DFT results

crystal	system	theory	bond length from Hf to the ligand's sulfuryl O [Å]	shortest Hf–O(hydroxide) distance [Å]	length of the longest hafnium–hydroxide bond [Å]	r_min(Hf–O_water) [Å]	longest Hf–O(H2O) bond [Å]
[Hf(SO4)(OH)2(H2O)3] species in an aqueous medium	distorted octahedral, singlet, ligand bound by 1 sulfuryl O; ligand, in any protonation state: sulfate	B3LYP-D4/C-PCM with no outer waters	2.120	1.969	1.974	2.206	2.282